Q: What does r2SCAN+rVV10 give for AgBIF4 [#12]?
A: The magnetic moment per atom is 0.00 μB/atom.

Q: What does DFT (r2SCAN) give for nickel silicide (Ni8Si) [#139]?
A: The magnetic moment per atom is 0.43 μB/atom.

Q: What does r2SCAN+U give for MnMgLa2Sr2O8 [#123]?
A: The magnetic moment per atom is 0.00 μB/atom.

Task: estimate the r2SCAN+rVV10 result for potassium lanthanum cerium telluride (K2LaCeTe4) [#10].
Answer: magnetic moment per atom 0.00 μB/atom